First-principles data

Ta₃P₅ (space group Cmcm) was studied in GGA-PBEsol, where its elastic Debye temperature equals 317.5 K.